Calculated properties

Crystal, Case, Functional, Remark, Nuclear quadrupole coupling constant C_Q of ¹⁷O [MHz], EFG asymmetry parameter η
InGaZnO4 in a low-density amorphous state at 5.24 g/cm³, "O atom (neighbours Ga at 1.80 Å (which has 4 O), Zn at 1.91 Å (2 O), In at 2.12 Å (5 O); 3.22 Å from the defect) at an O vacancy (charge 0; the missing O was bonded to 2 In, 1 Ga and 1 Zn; nearest metals Ga at 1.6 Å, Zn at 1.7 Å, In at 2.5 Å, In at 3.2 Å and Ga at 3.8 Å)", r²SCAN, "such values missed their lab check; a learned potential made the glass; the sign means little, as η is near 1", 2.78, 0.99